First-principles data

Hf3NbC4 (P4/mmm) by HSE => calculated energy gap 0.00 eV
TaRh2Al (I4/mmm) by HSE => calculated energy gap 0.00 eV
PtB3 (P-6m2) by r²SCAN => calculated energy gap 0.00 eV
Ba2SrO3 (Cmcm) by HSE => calculated energy gap 3.99 eV